crystal & case & functional & remark & log10 of the equilibrium fractional coverage by the intact molecule, ignoring reactions (250 °C) \\
\hline
a-SiO2 with an OH site density of 4.1 sites/nm² & Hf(NO3)4 adsorbed on a full inhibitor layer of acetic acid (bound by AcOH + OH* → C2H3O2* + H2O; 3.4 per nm²), less one molecule per cell,, 1.45 nm² supercell, gas pressure 10 Pa & transition-state theory on rev-vdW-DF2//r2SCAN+rVV10 & not checked against measurements; one patch of a glass that a learned potential made; the slab has a lower form; with estimated vibrations & -4.4 \\